DFT results

Calculations on an In atom (neighbours O at 2.11, 2.12, 2.22, 2.24 and 2.29 Å; nearest metal Zn at 3.00 Å; 4.64 Å from the defect) at an O vacancy (charge +1; the missing O was bonded to 1 In, 1 Ga and 2 Zn; nearest metals Ga at 1.9 Å, Zn at 2.0 Å, Zn at 2.3 Å, In at 2.5 Å and Zn at 3.0 Å) in amorphous InGaZnO4 (cooled at 3 K/ps) with LAK on r2SCAN geometries (remark: not checked against measurements; a learned potential made the glass; the isotropic part lacks core polarization; this form is never the stable one in HSE06) yield an A<sub>iso</sub>(¹¹⁵In) of 151 MHz, a ¹¹⁵In hyperfine coupling tensor principal component (smallest in magnitude) of 147 MHz, a principal ¹¹⁵In hyperfine coupling constant of intermediate magnitude of 147 MHz and a ¹¹⁵In hyperfine interaction along the principal axis of strongest coupling of 160 MHz.